Computed values

Ga4SnSb2Se in I-42m, no. 121
functional: r2SCAN+rVV10
electric field gradient V_zz at Ga: 9.10 ×10²¹ V/m²
asymmetry parameter η of the Ga EFG tensor: 0.51
magnitude of the Ga quadrupole coupling constant: 37.6 MHz
highest zero-field quadrupole resonance frequency of the Ga nuclei: 19.6 MHz
electric field gradient V_zz at Sn: -0.98 ×10²¹ V/m²
asymmetry parameter η of the Sn EFG tensor: 0.00

Cs2Sn3Cl8 in C2/m, no. 12
functional: r2SCAN+rVV10
electric field gradient V_zz at Cs: 5.01 ×10²¹ V/m²
asymmetry parameter η of the Cs EFG tensor: 0.46
magnitude of the Cs quadrupole coupling constant: 0.416 MHz
highest zero-field quadrupole resonance frequency of the Cs nuclei: 0.087 MHz

TiRhZn2 in Pmmn
functional: DFT (r2SCAN)
electric field gradient V_zz at Ti: 3.70 ×10²¹ V/m²
asymmetry parameter η of the Ti EFG tensor: 0.13
magnitude of the Ti quadrupole coupling constant: 22.1 MHz
highest zero-field quadrupole resonance frequency of the Ti nuclei: 4.73 MHz
electric field gradient V_zz at Rh: 3.20 ×10²¹ V/m²
asymmetry parameter η of the Rh EFG tensor: 0.53

CaY3Ir8 in R3m
functional: DFT (r2SCAN)
electric field gradient V_zz at Ca: -0.02 ×10²¹ V/m²

La2Fe2Ga in Immm, no. 71
functional: DFT (r2SCAN)
electric field gradient V_zz at La: -7.60 ×10²¹ V/m²
asymmetry parameter η of the La EFG tensor: 0.96
magnitude of the La quadrupole coupling constant: 37.8 MHz
highest zero-field quadrupole resonance frequency of the La nuclei: 7.30 MHz
electric field gradient V_zz at Fe: -3.49 ×10²¹ V/m²
asymmetry parameter η of the Fe EFG tensor: 0.63

Au5Zn4 in Immm, no. 71
functional: DFT (r2SCAN)
electric field gradient V_zz at Zn: 2.21 ×10²¹ V/m²
asymmetry parameter η of the Zn EFG tensor: 0.77
magnitude of the Zn quadrupole coupling constant: 6.53 MHz
highest zero-field quadrupole resonance frequency of the Zn nuclei: 1.79 MHz

MgTi2Pt3 in Cmmm, no. 65
functional: DFT (r2SCAN)
electric field gradient V_zz at Mg: -0.16 ×10²¹ V/m²
asymmetry parameter η of the Mg EFG tensor: 0.03
magnitude of the Mg quadrupole coupling constant: 0.753 MHz
highest zero-field quadrupole resonance frequency of the Mg nuclei: 0.226 MHz

Ag5Au6Bi in Immm, no. 71
functional: DFT (r2SCAN)
electric field gradient V_zz at Bi: 15.7 ×10²¹ V/m²
asymmetry parameter η of the Bi EFG tensor: 0.80
magnitude of the Bi quadrupole coupling constant: 160 MHz
highest zero-field quadrupole resonance frequency of the Bi nuclei: 25.2 MHz

Ba2ScF8 in C2/m
functional: DFT (r2SCAN)
electric field gradient V_zz at Ba: 13.1 ×10²¹ V/m²
asymmetry parameter η of the Ba EFG tensor: 0.89
magnitude of the Ba quadrupole coupling constant: 74.9 MHz
highest zero-field quadrupole resonance frequency of the Ba nuclei: 42.1 MHz
electric field gradient V_zz at Sc: 10.8 ×10²¹ V/m²
asymmetry parameter η of the Sc EFG tensor: 0.25

Tl3CeY2S6 in C2/m
functional: r2SCAN+rVV10
electric field gradient V_zz at Y: 1.68 ×10²¹ V/m²
asymmetry parameter η of the Y EFG tensor: 0.16

SrMgGe in Pnma, no. 62
functional: DFT (r2SCAN)
electric field gradient V_zz at Sr: 3.38 ×10²¹ V/m²
asymmetry parameter η of the Sr EFG tensor: 0.17
magnitude of the Sr quadrupole coupling constant: 25.0 MHz
highest zero-field quadrupole resonance frequency of the Sr nuclei: 4.15 MHz
electric field gradient V_zz at Mg: 0.77 ×10²¹ V/m²
asymmetry parameter η of the Mg EFG tensor: 0.09

C24H44Cu2O10 in P-1, no. 2
functional: r2SCAN+rVV10
electric field gradient V_zz at Cu: -13.2 ×10²¹ V/m²
asymmetry parameter η of the Cu EFG tensor: 0.01
magnitude of the Cu quadrupole coupling constant: 70.5 MHz
highest zero-field quadrupole resonance frequency of the Cu nuclei: 35.2 MHz

La3Zn2In3 in Cmcm, no. 63
functional: DFT (r2SCAN)
electric field gradient V_zz at Zn: 2.00 ×10²¹ V/m²
asymmetry parameter η of the Zn EFG tensor: 0.16
magnitude of the Zn quadrupole coupling constant: 5.90 MHz
highest zero-field quadrupole resonance frequency of the Zn nuclei: 1.76 MHz

CaZr4N6 in Cmcm, no. 63
functional: DFT (r2SCAN)
electric field gradient V_zz at Ca: 3.60 ×10²¹ V/m²
asymmetry parameter η of the Ca EFG tensor: 0.02
magnitude of the Ca quadrupole coupling constant: 3.56 MHz
highest zero-field quadrupole resonance frequency of the Ca nuclei: 0.762 MHz

CaAgSnTe3 in P21/m, no. 11
functional: r2SCAN+rVV10
electric field gradient V_zz at Sn: -6.23 ×10²¹ V/m²
asymmetry parameter η of the Sn EFG tensor: 0.24

Hf3MnIr2 in Cmmm, no. 65
functional: DFT (r2SCAN)
electric field gradient V_zz at Mn: -1.19 ×10²¹ V/m²
asymmetry parameter η of the Mn EFG tensor: 0.02
magnitude of the Mn quadrupole coupling constant: 9.50 MHz
highest zero-field quadrupole resonance frequency of the Mn nuclei: 2.85 MHz